Calculated properties

Crystal  Case  Method  Remark  Quadrupole coupling C_Q of ⁷¹Ga [MHz]  Field-gradient asymmetry η
low-density a-InGaZnO4 (ρ = 5.53 g/cm³)  Ga atom (bonded to 4 O; 3.98 Å from the defect) at an O vacancy holding two H (charge +2; as one H on metal and a hydroxyl; the missing O was bonded to 1 Ga and 2 Zn; nearest metals Ga at 2.1 Å, Zn at 2.2 Å, Zn at 2.5 Å, Zn at 3.3 Å and Ga at 3.9 Å)  r²SCAN  such values missed their lab check; a learned potential made the glass  17.0  0.73